ordered MoS0.75Se0.5Te0.75 in Cm, #8 by PBE+D3(BJ) -> mean bond length at the Mo site for 6-fold coordination 2.553 angstrom
Zr2MoWO10 in Cm by DFT-PBEsol -> mean bond length at the Mo site for 6-fold coordination 1.917 angstrom, mean bond length at the W site for 6-fold coordination 1.921 angstrom